Relaxed structures from a DFT study of these cases:
- interstitial N in Al8Mo3 (C2/m)
- interstitial N next to a vacancy of Al in Al8Mo3 (C2/m)
- interstitial N next to a vacancy of Mo in Al8Mo3 (C2/m)

They can include metastable forms and reference structures, such as a clean host or a free molecule. Learned potentials proposed many of the starting structures, and made any amorphous part.

A periodic cell (Al159Mo60N), relaxed in r2SCAN:
220
Lattice="-6.4852 9.0841 9.8463 6.4852 9.0841 -9.8463 -11.8624 9.0841 -9.8419" pbc="T T T"
Mo -6.89 18.162 -16.341
Al -5.04 16.349 -15.175
Al -3.031 14.541 -14.351
Al -7.615 16.349 -14.355
Al -7.601 19.966 -14.352
Mo -1.176 12.726 -13.19
Mo -5.769 14.536 -13.202
Mo -5.767 18.165 -13.2
Al -3.878 12.729 -12.568
Al -8.46 14.537 -12.575
Al -3.879 16.349 -12.56
Al -8.457 18.16 -12.57
Al -8.45 21.794 -12.57
Al -1.987 10.92 -11.592
Al -6.567 12.726 -11.599
Al -1.999 14.537 -11.611
Al -6.567 16.349 -11.6
Al -6.562 19.977 -11.6
Al -4.611 10.917 -10.716
Al -9.193 12.725 -10.726
Al -0.036 12.78 -10.667
Al -4.605 14.542 -10.716
Al -9.193 16.349 -10.725
Al -4.611 18.156 -10.717
Al -9.191 19.981 -10.727
Al -9.192 23.621 -10.74
Mo -2.73 16.351 -9.906
Mo -2.689 9.085 -9.838
Mo -7.28 10.902 -9.839
Mo 1.896 10.907 -9.841
Mo -2.695 12.729 -9.823
Mo -7.283 14.536 -9.835
Mo -7.287 18.168 -9.839
Mo -7.278 21.802 -9.846
Al -5.366 9.078 -8.959
Al 3.82 9.075 -8.973
Al -9.945 10.903 -8.956
Al -0.763 10.903 -8.969
Al -9.945 18.17 -8.952
Al -9.943 21.806 -8.96
Al -9.944 25.434 -8.962
Al -5.347 12.755 -8.936
Al -9.944 14.537 -8.948
Al -0.807 14.695 -8.858
Al -5.348 16.335 -8.929
Al -5.347 19.966 -8.946
Al -7.984 9.081 -8.078
Al 1.199 9.08 -8.089
Al -12.562 10.896 -8.079
Al -3.447 10.906 -8.092
Al -7.978 12.719 -8.068
Al -12.556 14.537 -8.063
Al -7.974 16.353 -8.062
Al -12.561 18.177 -8.074
Al -7.977 19.988 -8.073
Al -12.561 21.811 -8.085
Al -7.974 23.617 -8.075
Al -12.561 25.435 -8.083
Al 1.231 12.736 -8.043
Al -3.355 18.08 -8.028
Al -3.216 14.632 -7.932
Al -6.094 7.262 -7.109
Al 3.085 7.266 -7.117
Al -10.678 9.079 -7.11
Al -1.51 9.089 -7.128
Al -6.105 10.894 -7.119
Al 3.097 10.884 -7.129
Al -1.536 12.599 -7.119
Al -10.678 12.713 -7.107
Al -6.107 14.534 -7.102
Al -10.677 16.358 -7.105
Al -6.105 18.179 -7.109
Al -10.677 19.995 -7.107
Al -6.087 21.795 -7.11
Al -10.677 23.622 -7.11
N -1.458 14.513 -7.009
Mo -8.793 7.265 -6.492
Mo 0.383 7.272 -6.498
Mo -4.211 9.078 -6.488
Mo -8.796 10.895 -6.486
Mo 0.396 10.895 -6.492
Mo -13.364 12.706 -6.481
Mo -4.251 12.702 -6.455
Mo -8.8 14.532 -6.478
Mo -13.358 16.362 -6.476
Mo -8.798 18.178 -6.481
Mo -13.362 20.002 -6.49
Mo -4.198 19.97 -6.485
Mo -8.792 21.806 -6.488
Mo -13.377 23.623 -6.497
Mo -4.32 16.36 -6.369
Mo 0.497 14.529 -6.34
Al -2.307 18.129 -5.392
Al -6.938 5.446 -5.328
Al 2.236 5.453 -5.338
Al -2.352 7.268 -5.338
Al -6.943 9.075 -5.33
Al 2.243 9.079 -5.336
Al -11.517 10.893 -5.329
Al -2.383 10.861 -5.33
Al -6.957 12.699 -5.329
Al 2.288 12.667 -5.331
Al -11.509 14.534 -5.329
Al -2.426 14.611 -5.34
Al -6.948 16.365 -5.333
Al -11.514 18.177 -5.329
Al -6.95 19.997 -5.323
Al -11.523 21.81 -5.33
Al -0.342 5.452 -4.516
Al -4.933 7.262 -4.507
Al -9.517 9.073 -4.503
Al -0.34 9.079 -4.516
Al -4.951 10.876 -4.507
Al -0.299 12.622 -4.468
Al -9.521 12.707 -4.497
Al -14.077 14.536 -4.501
Al -4.985 14.484 -4.494
Al -9.52 16.355 -4.499
Al -0.271 16.462 -4.519
Al -14.083 18.191 -4.503
Al -4.934 18.24 -4.496
Al -9.519 19.998 -4.498
Al -14.1 21.809 -4.51
Al -4.927 21.802 -4.506
Mo 1.514 3.641 -3.356
Mo -3.075 5.454 -3.353
Mo -7.66 7.266 -3.356
Mo 1.512 7.269 -3.358
Mo -3.073 9.083 -3.358
Mo 1.511 10.896 -3.358
Mo -3.062 12.729 -3.404
Mo 1.522 14.535 -3.399
Mo -3.074 16.36 -3.426
Mo -3.073 19.99 -3.364
Mo -7.662 10.889 -3.344
Mo -12.245 12.712 -3.347
Mo -7.664 14.524 -3.343
Mo -12.241 16.353 -3.346
Mo -7.667 18.183 -3.341
Mo -12.243 19.994 -3.346
Al -1.175 14.548 -2.796
Al -5.79 16.361 -2.75
Al -1.187 3.64 -2.736
Al -5.78 5.454 -2.719
Al -1.185 7.266 -2.734
Al -5.774 9.077 -2.721
Al -10.36 10.888 -2.719
Al -1.192 10.88 -2.7
Al -5.793 12.688 -2.691
Al -10.357 14.526 -2.719
Al -14.935 16.36 -2.725
Al -10.358 18.179 -2.718
Al -1.188 18.191 -2.713
Al -14.941 19.998 -2.725
Al -5.787 20.014 -2.691
Al 0.707 1.83 -1.766
Al -3.897 3.644 -1.762
Al 0.704 5.454 -1.766
Al -3.89 7.267 -1.762
Al -8.47 9.078 -1.755
Al 0.708 9.076 -1.762
Al -3.89 10.9 -1.774
Al 0.724 12.726 -1.772
Al -13.047 14.532 -1.76
Al -3.883 14.539 -1.801
Al -8.482 16.352 -1.767
Al 0.715 16.352 -1.781
Al -13.052 18.175 -1.76
Al -3.879 18.174 -1.78
Al -8.468 12.699 -1.746
Al -1.923 1.831 -0.886
Al -1.92 5.456 -0.884
Al -6.505 7.275 -0.874
Al -1.923 9.073 -0.878
Al -11.088 12.704 -0.873
Al -1.914 12.739 -0.91
Al -6.505 14.539 -0.889
Al -1.917 16.342 -0.911
Al -11.091 16.35 -0.882
Al -15.677 18.174 -0.885
Al -6.505 18.163 -0.887
Al -6.524 10.833 -0.83
Mo -0.004 3.638 0.002
Mo -4.589 5.466 0.016
Mo -0.001 7.268 0.003
Mo -4.57 9.079 0.008
Mo -9.181 10.881 0.024
Mo -0.003 10.908 -0.016
Mo -4.587 12.725 -0.016
Mo -9.175 14.531 0.006
Mo -0.003 14.54 -0.018
Mo -13.762 16.349 0
Mo -4.586 16.349 -0.019
Mo -0.005 18.167 -0.014
Al -2.665 3.645 0.892
Al -2.665 7.266 0.9
Al -2.664 10.917 0.874
Al -7.257 12.715 0.886
Al -11.84 14.528 0.891
Al -2.671 14.537 0.876
Al -7.26 16.35 0.887
Al -7.283 8.913 1.024
Al -5.296 10.902 1.754
Al -9.868 12.704 1.779
Al -5.29 14.536 1.76
Al -9.881 16.348 1.77
Al -5.236 7.279 1.858
Al -3.383 9.121 2.727
Al -7.972 10.872 2.711
Al -3.399 12.723 2.731
Al -7.988 14.533 2.731
Al -3.374 5.45 2.754
Mo -6.099 12.727 3.349
Mo -6.031 9.137 3.391
Mo -10.688 14.53 3.359
Al -4.197 7.322 4.505
Al -4.247 10.906 4.502
Al -8.832 12.71 4.502
Al -6.827 10.911 5.327
Mo -4.96 9.094 6.501

A periodic cell (Al159Mo60N), relaxed in r2SCAN:
220
Lattice="-6.4852 9.0841 9.8463 6.4852 9.0841 -9.8463 -11.8624 9.0841 -9.8419" pbc="T T T"
Mo -6.888 18.165 -16.338
Al -5.038 16.351 -15.174
Al -3.027 14.541 -14.352
Al -7.615 16.351 -14.356
Al -7.615 19.981 -14.356
Mo -1.176 12.726 -13.194
Mo -5.765 14.536 -13.201
Mo -5.765 18.167 -13.201
Al -3.875 12.727 -12.57
Al -8.46 14.537 -12.575
Al -3.874 16.351 -12.562
Al -8.46 18.166 -12.575
Al -8.468 21.802 -12.586
Al -1.983 10.916 -11.596
Al -6.571 12.722 -11.607
Al -1.977 14.538 -11.605
Al -6.573 16.351 -11.607
Al -6.571 19.98 -11.607
Al -4.607 10.911 -10.725
Al -9.192 12.72 -10.731
Al -0.037 12.786 -10.676
Al -4.607 14.545 -10.727
Al -9.192 16.351 -10.726
Al -4.607 18.158 -10.727
Al -9.192 19.983 -10.731
Al -9.202 23.622 -10.744
Mo -2.717 16.351 -9.9
Mo -2.693 9.084 -9.843
Mo -7.278 10.901 -9.843
Mo 1.897 10.903 -9.847
Mo -2.696 12.731 -9.832
Mo -7.277 14.535 -9.836
Mo -11.856 16.351 -9.839
Mo -7.277 18.168 -9.836
Mo -7.278 21.802 -9.843
Al -5.357 9.087 -8.957
Al 3.811 9.085 -8.959
Al -9.943 10.899 -8.959
Al -0.768 10.894 -8.966
Al -9.94 14.534 -8.951
Al -9.94 18.168 -8.951
Al -9.943 21.803 -8.959
Al -9.948 25.435 -8.964
Al -5.349 12.736 -8.949
Al -5.35 16.351 -8.934
Al -5.349 19.967 -8.949
Al -0.8 14.692 -8.829
Al -7.977 9.083 -8.078
Al 1.194 9.083 -8.077
Al -12.561 10.895 -8.08
Al -3.385 10.91 -8.074
Al -7.975 12.718 -8.071
Al 1.203 12.712 -8.087
Al -12.56 14.533 -8.071
Al -3.382 14.606 -8.063
Al -7.972 16.351 -8.063
Al -3.382 18.096 -8.063
Al -12.56 18.17 -8.071
Al -7.975 19.984 -8.071
Al -12.561 21.807 -8.08
Al -7.977 23.62 -8.078
Al -12.564 25.435 -8.082
Al -1.473 12.729 -7.176
Al -6.09 7.267 -7.109
Al 3.083 7.267 -7.116
Al -10.675 9.081 -7.108
Al -1.504 9.085 -7.111
Al -6.085 10.905 -7.112
Al 3.09 10.894 -7.115
Al -10.673 12.713 -7.108
Al -6.086 14.54 -7.09
Al -10.672 16.351 -7.106
Al -6.086 18.163 -7.09
Al -10.673 19.99 -7.108
Al -6.085 21.798 -7.112
Al -10.675 23.622 -7.108
Mo -8.79 7.267 -6.494
Mo 0.381 7.267 -6.487
Mo -4.201 9.089 -6.49
Mo -8.787 10.898 -6.488
Mo 0.386 10.888 -6.494
Mo -13.362 12.707 -6.485
Mo -4.184 12.738 -6.489
Mo -8.788 14.53 -6.479
Mo 0.479 14.46 -6.46
Mo -13.357 16.351 -6.481
Mo -8.788 18.172 -6.479
Mo -13.362 19.996 -6.485
Mo -4.184 19.964 -6.489
Mo -8.787 21.805 -6.488
Mo -13.373 23.622 -6.492
Mo -4.226 16.351 -6.34
Al 2.24 12.703 -5.353
Al -2.305 14.449 -5.402
Al -2.305 18.254 -5.402
Al -6.933 5.447 -5.33
Al 2.236 5.454 -5.336
Al -2.349 7.267 -5.332
Al -6.933 9.087 -5.33
Al 2.236 9.08 -5.336
Al -11.522 10.896 -5.33
Al -2.34 10.914 -5.345
Al -6.947 12.704 -5.326
Al -11.513 14.533 -5.333
Al -6.924 16.351 -5.32
N -2.234 16.351 -5.306
Al -11.513 18.17 -5.333
Al -6.947 19.999 -5.326
Al -11.522 21.806 -5.33
Al -0.348 16.351 -4.675
Al -0.342 5.449 -4.513
Al -4.926 7.267 -4.509
Al -9.512 9.078 -4.505
Al -0.342 9.086 -4.513
Al -4.924 10.907 -4.507
Al -9.516 12.709 -4.5
Al -0.337 12.686 -4.52
Al -14.087 14.531 -4.514
Al -4.963 14.453 -4.477
Al -9.51 16.351 -4.503
Al -14.087 18.172 -4.514
Al -4.963 18.25 -4.477
Al -9.516 19.993 -4.5
Al -14.101 21.806 -4.51
Al -4.924 21.796 -4.507
Mo 1.514 3.639 -3.356
Mo -3.072 5.451 -3.356
Mo -7.656 7.267 -3.358
Mo 1.514 7.267 -3.355
Mo -3.072 9.084 -3.356
Mo 1.514 10.896 -3.356
Mo -3.075 12.714 -3.361
Mo 1.483 14.545 -3.38
Mo -12.251 16.351 -3.351
Mo -3.136 16.351 -3.362
Mo -3.075 19.989 -3.361
Mo -7.661 10.893 -3.348
Mo -12.248 12.715 -3.35
Mo -7.661 14.523 -3.345
Mo -7.661 18.18 -3.345
Mo -12.248 19.988 -3.35
Al -1.188 3.64 -2.726
Al -5.77 5.453 -2.728
Al -1.184 7.267 -2.734
Al -5.77 9.081 -2.728
Al -10.361 10.892 -2.723
Al -1.188 10.894 -2.726
Al -5.787 12.681 -2.68
Al -10.36 14.529 -2.723
Al -1.201 14.521 -2.704
Al -14.96 16.351 -2.74
Al -5.776 16.351 -2.731
Al -10.36 18.174 -2.723
Al -1.201 18.182 -2.704
Al -14.953 19.985 -2.739
Al -5.787 20.021 -2.68
Al 0.711 1.821 -1.772
Al -3.892 3.646 -1.76
Al 0.704 5.453 -1.766
Al -3.885 7.267 -1.762
Al -8.462 9.081 -1.759
Al 0.704 9.082 -1.766
Al -3.892 10.889 -1.76
Al 0.711 12.714 -1.772
Al -13.059 14.532 -1.764
Al -3.896 14.529 -1.764
Al -8.479 16.351 -1.769
Al 0.68 16.351 -1.79
Al -13.059 18.171 -1.764
Al -3.896 18.174 -1.764
Al -8.468 12.702 -1.75
Al -1.924 1.826 -0.886
Al -1.919 5.458 -0.881
Al -6.502 7.267 -0.875
Al -1.919 9.077 -0.881
Al -11.092 12.708 -0.878
Al -1.924 12.709 -0.886
Al -6.509 14.542 -0.882
Al -11.096 16.351 -0.885
Al -1.947 16.351 -0.886
Al -15.688 18.165 -0.897
Al -6.509 18.161 -0.882
Al -6.522 10.833 -0.83
Mo 0.002 3.632 -0.003
Mo -4.572 5.46 0.013
Mo -4.572 9.074 0.013
Mo -9.181 10.888 0.015
Mo 0.002 10.902 -0.003
Mo -4.589 12.716 -0.001
Mo -9.178 14.534 0.004
Mo -0.011 14.538 -0.019
Mo -13.768 16.351 -0.004
Mo -4.599 16.351 0.018
Mo -0.011 18.165 -0.019
Al -2.663 3.634 0.889
Al -2.671 7.267 0.902
Al -2.663 10.9 0.889
Al -7.253 12.725 0.88
Al -11.842 14.532 0.889
Al -2.675 14.533 0.888
Al -7.261 16.351 0.894
Al -7.285 8.927 1.017
Al -5.301 7.267 1.835
Al -5.283 10.906 1.759
Al -9.87 12.709 1.772
Al -5.291 14.536 1.77
Al -9.878 16.351 1.771
Al -3.389 5.434 2.731
Al -3.389 9.101 2.731
Al -7.958 10.89 2.67
Al -3.395 12.724 2.731
Al -7.989 14.534 2.735
Mo -6.006 9.159 3.386
Mo -6.099 12.73 3.353
Mo -10.687 14.53 3.357
Al -4.234 7.267 4.487
Al -4.245 10.916 4.494
Al -8.825 12.705 4.501
Al -6.822 10.932 5.326
Mo -5.002 9.074 6.466

A periodic cell (Al159Mo60N), relaxed in r2SCAN:
220
Lattice="-6.4852 9.0841 9.8463 6.4852 9.0841 -9.8463 -11.8624 9.0841 -9.8419" pbc="T T T"
Mo -6.885 18.158 -16.342
Al -5.032 16.352 -15.183
Al -3.026 14.538 -14.356
Al -7.607 16.348 -14.361
Al -7.6 19.956 -14.354
Mo -1.176 12.725 -13.192
Mo -5.752 14.538 -13.195
Mo -5.755 18.162 -13.194
Al -3.87 12.725 -12.578
Al -8.455 14.537 -12.579
Al -3.868 16.351 -12.576
Al -8.453 18.155 -12.575
Al -8.463 21.795 -12.594
Al -1.991 10.91 -11.606
Al -6.572 12.725 -11.608
Al -1.982 14.538 -11.597
Al -6.567 16.348 -11.605
Al -6.571 19.98 -11.611
Al -9.199 23.622 -10.766
Al -4.607 10.906 -10.728
Al -9.19 12.721 -10.729
Al -0.011 12.725 -10.72
Al -4.594 14.539 -10.716
Al -9.187 16.346 -10.724
Al -4.6 18.165 -10.72
Al -9.187 19.978 -10.733
Mo -7.278 21.801 -9.851
Mo -2.691 9.085 -9.845
Mo -7.265 10.91 -9.837
Mo 1.899 10.896 -9.846
Mo -11.859 12.717 -9.844
Mo -2.673 12.725 -9.815
Mo -7.258 14.539 -9.826
Mo -11.857 16.347 -9.836
Mo -2.67 16.351 -9.809
Mo -7.265 18.163 -9.833
Al -5.362 9.084 -8.959
Al 3.823 9.069 -8.977
Al -9.942 10.901 -8.961
Al -0.761 10.881 -8.966
Al -9.941 18.166 -8.952
Al -5.355 19.988 -8.952
Al -9.943 21.81 -8.972
Al -9.943 25.436 -8.979
Al -5.347 12.726 -8.942
Al -9.941 14.533 -8.949
Al -0.738 14.543 -8.937
Al -5.338 16.349 -8.932
Al -7.982 9.084 -8.084
Al 1.202 9.07 -8.088
Al -12.564 10.894 -8.085
Al -3.407 10.892 -8.081
Al -7.978 12.718 -8.073
Al 1.209 12.716 -8.064
Al -12.566 14.53 -8.07
Al -7.973 16.351 -8.069
Al -12.567 18.173 -8.078
Al -3.396 18.172 -8.061
Al -7.979 19.989 -8.078
Al -12.563 21.815 -8.099
Al -7.978 23.622 -8.087
Al -12.558 25.434 -8.095
Al -3.364 14.546 -8.044
Al -1.49 12.675 -7.163
Al -6.095 7.267 -7.114
Al 3.088 7.264 -7.122
Al -10.676 9.079 -7.123
Al -1.506 9.076 -7.117
Al -6.089 10.899 -7.105
Al 3.094 10.871 -7.146
Al -10.678 12.714 -7.11
Al -6.073 14.533 -7.091
Al -10.679 16.352 -7.108
Al -1.425 16.393 -7.085
Al -6.082 18.173 -7.098
Al -10.677 19.994 -7.116
Al -6.093 21.809 -7.112
Al -10.675 23.625 -7.117
Mo -8.791 7.266 -6.495
Mo 0.384 7.27 -6.492
Mo -4.206 9.083 -6.487
Mo -8.788 10.899 -6.489
Mo 0.392 10.877 -6.492
Mo -13.381 12.706 -6.487
Mo -4.169 12.724 -6.464
Mo -8.781 14.535 -6.484
Mo -13.373 16.356 -6.488
Mo -8.784 18.17 -6.488
Mo -13.368 20.002 -6.498
Mo -4.203 19.993 -6.484
Mo -8.791 21.808 -6.496
Mo -13.369 23.625 -6.503
Mo 0.42 14.507 -6.428
Mo -4.142 16.348 -6.398
Al 2.286 12.627 -5.352
Al -6.936 5.455 -5.33
Al 2.238 5.456 -5.339
Al -2.351 7.268 -5.329
Al -6.939 9.078 -5.331
Al 2.244 9.072 -5.34
Al -11.518 10.891 -5.337
Al -2.369 10.866 -5.322
Al -6.951 12.707 -5.324
Al -11.531 14.533 -5.333
Al -2.32 14.515 -5.288
Al -6.955 16.354 -5.321
Al -11.526 18.177 -5.337
Al -2.332 18.227 -5.344
Al -6.942 20 -5.329
Al -11.519 21.81 -5.339
Al -0.336 5.455 -4.513
Al -4.928 7.264 -4.505
Al -9.513 9.08 -4.509
Al -0.342 9.082 -4.505
Al -4.943 10.882 -4.498
Al -0.35 12.503 -4.499
Al -9.524 12.715 -4.507
N -0.466 14.429 -4.537
Al -14.12 14.546 -4.515
Al -4.952 14.481 -4.489
Al -9.529 16.354 -4.505
Al -14.107 18.183 -4.516
Al -4.941 18.226 -4.496
Al -9.518 19.992 -4.51
Al -14.092 21.812 -4.516
Al -4.926 21.81 -4.505
Mo 1.517 14.512 -3.457
Mo 1.519 3.646 -3.355
Mo -3.072 5.452 -3.353
Mo 1.519 7.267 -3.352
Mo 1.513 10.879 -3.36
Mo -12.248 12.712 -3.356
Mo -7.672 14.531 -3.355
Mo -12.25 16.356 -3.359
Mo -3.21 16.359 -3.394
Mo -7.669 18.178 -3.354
Mo -12.241 19.997 -3.352
Mo -3.084 19.991 -3.367
Mo -7.66 7.266 -3.344
Mo -3.079 9.072 -3.346
Mo -7.665 10.893 -3.349
Mo -3.127 12.679 -3.345
Al -1.143 18.06 -2.872
Al -1.237 14.635 -2.828
Al -14.965 16.358 -2.76
Al -1.185 3.635 -2.739
Al -5.769 5.452 -2.721
Al -1.184 7.264 -2.732
Al -5.775 9.075 -2.721
Al -10.359 10.895 -2.727
Al -1.206 10.871 -2.674
Al -5.788 12.702 -2.709
Al -10.368 14.534 -2.733
Al -5.798 16.359 -2.732
Al -10.364 18.177 -2.732
Al -14.944 20 -2.734
Al -5.779 20.001 -2.714
Al 0.686 1.818 -1.781
Al -3.872 3.632 -1.762
Al 0.703 5.451 -1.767
Al -3.884 7.262 -1.757
Al -8.469 9.079 -1.752
Al 0.705 9.071 -1.761
Al -3.895 10.886 -1.754
Al -8.481 12.716 -1.767
Al 0.739 12.717 -1.779
Al -13.069 14.537 -1.78
Al -3.897 14.533 -1.776
Al -8.488 16.355 -1.775
Al 0.74 16.364 -1.819
Al -13.069 18.174 -1.776
Al -3.879 18.178 -1.772
Al -1.905 1.778 -0.925
Al -1.915 5.45 -0.885
Al -6.494 7.268 -0.87
Al -1.924 9.062 -0.871
Al -6.51 10.899 -0.879
Al -11.097 12.718 -0.888
Al -1.909 12.75 -0.931
Al -6.514 14.54 -0.893
Al -11.101 16.354 -0.892
Al -1.921 16.371 -0.935
Al -15.681 18.18 -0.903
Al -6.507 18.165 -0.892
Mo -0.007 14.547 -0.051
Mo -4.578 5.45 -0.001
Mo -4.584 9.083 0.007
Mo -9.175 10.902 0.007
Mo 0.001 10.904 -0.014
Mo -4.591 12.726 -0.008
Mo -9.18 14.538 -0.003
Mo -13.763 16.353 -0.007
Mo -4.595 16.353 -0.012
Al -2.664 3.626 0.879
Al -2.673 7.256 0.899
Al -7.24 9.099 0.901
Al -2.661 10.921 0.871
Al -7.256 12.732 0.884
Al -11.847 14.538 0.883
Al -2.67 14.548 0.86
Al -7.26 16.351 0.884
Al -5.282 7.274 1.818
Al -5.278 10.924 1.763
Al -9.877 12.725 1.77
Al -5.289 14.543 1.76
Al -9.881 16.351 1.767
Al -3.397 9.101 2.718
Al -7.981 10.926 2.722
Al -3.395 12.735 2.72
Al -7.991 14.541 2.737
Al -3.407 5.459 2.758
Mo -6.081 9.154 3.336
Mo -6.098 12.74 3.351
Mo -10.693 14.538 3.356
Al -4.34 7.365 4.519
Al -4.236 10.928 4.502
Al -8.831 12.725 4.516
Al -6.812 10.909 5.326
Mo -4.949 9.129 6.487
Mo -6.478 9.079 9.838

A periodic cell (Al159Mo60N), relaxed in r2SCAN:
220
Lattice="-6.4852 9.0841 9.8463 6.4852 9.0841 -9.8463 -11.8624 9.0841 -9.8419" pbc="T T T"
Mo -6.884 18.16 -16.343
Al -5.033 16.351 -15.179
Al -3.025 14.539 -14.353
Al -7.61 16.351 -14.359
Al -7.604 19.968 -14.358
Mo -1.177 12.727 -13.192
Mo -5.756 14.54 -13.194
Mo -5.756 18.163 -13.194
Al -3.872 12.726 -12.572
Al -8.458 14.54 -12.574
Al -3.869 16.351 -12.572
Al -8.458 18.163 -12.574
Al -8.457 21.791 -12.584
Al -1.989 10.907 -11.608
Al -6.572 12.721 -11.611
Al -1.981 14.54 -11.594
Al -6.573 16.351 -11.605
Al -6.572 19.982 -11.611
Al -9.195 23.618 -10.754
Al -4.607 10.9 -10.732
Al -9.191 12.721 -10.732
Al -0.019 12.733 -10.715
Al -4.603 14.542 -10.721
Al -9.193 16.351 -10.727
Al -4.603 18.161 -10.721
Al -9.191 19.982 -10.732
Mo 1.9 10.892 -9.852
Mo -7.272 10.902 -9.844
Mo -2.685 12.723 -9.831
Mo -7.276 14.533 -9.84
Mo -11.859 16.351 -9.841
Mo -2.675 16.351 -9.812
Mo -7.276 18.17 -9.84
Mo -7.272 21.801 -9.844
Al -5.358 9.082 -8.959
Al 3.819 9.069 -8.976
Al -9.942 10.894 -8.965
Al -0.766 10.886 -8.964
Al -5.359 12.714 -8.955
Al -9.945 14.533 -8.954
Al -9.945 18.17 -8.954
Al -5.359 19.989 -8.955
Al -9.942 21.809 -8.965
Al -9.941 25.435 -8.976
Al -0.761 14.548 -8.92
Al -5.366 16.351 -8.937
Al -7.979 9.081 -8.083
Al 1.198 9.076 -8.083
Al -12.563 10.889 -8.09
Al -3.39 10.897 -8.076
Al -7.984 12.713 -8.078
Al 1.215 12.7 -8.08
Al -12.563 14.53 -8.075
Al -3.428 14.547 -8.074
Al -7.983 16.351 -8.068
Al -12.563 18.173 -8.075
Al -3.428 18.156 -8.074
Al -7.984 19.99 -8.078
Al -12.563 21.813 -8.09
Al -7.979 23.622 -8.083
Al -12.558 25.435 -8.091
Al -6.091 7.267 -7.111
Al 3.087 7.267 -7.119
Al -10.673 9.077 -7.116
Al -1.504 9.08 -7.109
Al -6.089 10.895 -7.111
Al 3.095 10.88 -7.13
Al -10.679 12.708 -7.115
Al -1.488 12.703 -7.144
Al -6.108 14.522 -7.108
Al -10.68 16.351 -7.11
Al -6.108 18.181 -7.108
Al -10.679 19.994 -7.115
Al -6.089 21.807 -7.111
Al -10.673 23.626 -7.116
Al -1.348 16.351 -6.989
Mo -8.788 7.267 -6.491
Mo 0.384 7.267 -6.49
Mo -4.203 9.084 -6.487
Mo -8.79 10.894 -6.491
Mo 0.389 10.881 -6.493
Mo -13.369 12.703 -6.491
Mo -4.191 12.721 -6.483
Mo -8.797 14.526 -6.487
Mo 0.442 14.461 -6.485
Mo -13.358 16.351 -6.488
Mo -8.797 18.177 -6.487
Mo -13.369 19.999 -6.491
Mo -4.191 19.982 -6.483
Mo -8.79 21.808 -6.491
Mo -13.369 23.627 -6.496
Mo -4.28 16.351 -6.41
N -2.349 16.351 -5.394
Al -6.934 5.453 -5.328
Al 2.239 5.457 -5.337
Al -2.35 7.267 -5.33
Al -6.934 9.081 -5.328
Al 2.239 9.077 -5.337
Al -11.518 10.891 -5.335
Al -2.34 10.903 -5.333
Al -6.955 12.694 -5.332
Al 2.263 12.663 -5.343
Al -2.317 14.424 -5.323
Al -11.52 14.53 -5.336
Al -6.942 16.351 -5.341
Al -11.52 18.173 -5.336
Al -2.317 18.279 -5.323
Al -6.955 20.009 -5.332
Al -11.518 21.812 -5.335
Al -0.338 5.453 -4.511
Al -4.926 7.267 -4.505
Al -9.51 9.079 -4.507
Al -0.338 9.081 -4.511
Al -4.926 10.899 -4.505
Al -9.522 12.709 -4.506
Al -0.309 12.694 -4.511
Al -14.104 14.54 -4.516
Al -4.985 14.458 -4.496
Al -9.518 16.351 -4.511
Al -14.104 18.162 -4.516
Al -4.985 18.245 -4.496
Al -9.522 19.994 -4.506
Al -14.089 21.819 -4.511
Al -4.926 21.804 -4.505
Mo 1.517 3.647 -3.356
Mo -3.073 5.451 -3.353
Mo 1.516 7.267 -3.355
Mo -3.073 9.084 -3.353
Mo 1.517 10.888 -3.356
Mo -12.242 12.71 -3.354
Mo -3.083 12.717 -3.365
Mo -7.664 14.525 -3.356
Mo 1.533 14.489 -3.381
Mo -12.247 16.351 -3.358
Mo -3.175 16.351 -3.421
Mo -7.664 18.178 -3.356
Mo -12.242 19.992 -3.354
Mo -3.083 19.986 -3.365
Mo -7.657 7.267 -3.342
Mo -7.662 10.892 -3.345
Al -1.15 14.595 -2.806
Al -14.967 16.351 -2.752
Al -1.15 18.107 -2.806
Al -1.186 3.636 -2.73
Al -5.769 5.453 -2.721
Al -1.185 7.267 -2.733
Al -5.769 9.081 -2.721
Al -10.357 10.892 -2.725
Al -1.186 10.898 -2.73
Al -5.78 12.695 -2.701
Al -10.362 14.533 -2.733
Al -5.782 16.351 -2.744
Al -10.362 18.17 -2.733
Al -14.943 19.995 -2.738
Al -5.78 20.008 -2.701
Al 0.711 1.822 -1.774
Al -3.877 3.636 -1.759
Al 0.702 5.454 -1.768
Al -3.881 7.267 -1.757
Al 0.702 9.081 -1.768
Al -3.877 10.899 -1.759
Al -8.474 12.712 -1.762
Al 0.711 12.712 -1.774
Al -13.067 14.535 -1.776
Al -3.883 14.539 -1.778
Al -8.479 16.351 -1.776
Al 0.713 16.351 -1.835
Al -13.067 18.168 -1.776
Al -3.883 18.164 -1.778
Al -8.466 9.078 -1.748
Al -1.91 1.789 -0.916
Al -1.918 5.454 -0.884
Al -6.493 7.267 -0.863
Al -1.918 9.081 -0.884
Al -6.504 10.886 -0.869
Al -11.093 12.718 -0.885
Al -1.91 12.745 -0.916
Al -6.506 14.543 -0.891
Al -11.096 16.351 -0.891
Al -1.921 16.351 -0.93
Al -15.68 18.168 -0.908
Al -6.506 18.16 -0.891
Mo 0.002 3.63 -0.007
Mo -4.579 5.452 0.009
Mo -4.579 9.083 0.009
Mo -9.17 10.896 0.016
Mo 0.002 10.904 -0.007
Mo -4.585 12.727 -0.006
Mo -9.175 14.536 0
Mo 0.002 14.544 -0.025
Mo -13.759 16.351 -0.002
Mo -4.594 16.351 0.001
Mo -9.175 18.167 0
Al -2.66 3.624 0.879
Al -2.666 7.267 0.897
Al -7.247 9.071 0.926
Al -2.66 10.91 0.879
Al -7.251 12.733 0.883
Al -11.843 14.537 0.887
Al -2.667 14.549 0.871
Al -7.259 16.351 0.888
Al -5.265 7.267 1.823
Al -5.27 10.919 1.767
Al -9.875 12.722 1.77
Al -5.288 14.542 1.764
Al -9.878 16.351 1.769
Al -3.388 5.453 2.75
Al -3.388 9.082 2.75
Al -7.973 10.916 2.702
Al -3.391 12.738 2.717
Al -7.989 14.538 2.737
Mo -6.044 9.158 3.362
Mo -6.096 12.737 3.353
Mo -10.688 14.535 3.359
Al -4.391 7.267 4.542
Al -4.222 10.955 4.503
Al -8.825 12.716 4.513
Al -6.794 10.925 5.335
Mo -4.952 9.129 6.466
Mo -6.483 9.074 9.821
